Calculated properties

Within LDA, La3Zn8In3 [C2/m, no. 12] is found to have an electronic DOS in a window of about ±0.4 eV centered on the Fermi energy of 0.523 states/eV per atom. Within rVV10, Hf3Ti3TeS5Se6 [P31m] (middle pair) (remark: doubtful: the reference from which the result counts may be unsound) is found to have a pair interaction energy E_int (negative values indicate attraction) of -0.431 eV. A Li atom occupying a Pd lattice site (site 1 of 2) in alpha-NbPd3 (Li doping level: 6.67%) was studied in PBEsol, where its electronic DOS in a window of about ±0.4 eV centered on the Fermi energy equals 0.523 states/eV per atom. A (110) thin film of MgNbCo2 (t ≈ 11 Å, outermost Mg atoms replaced with Ag) was studied in HSEsol, where its theoretical energy band gap equals 0.00 eV.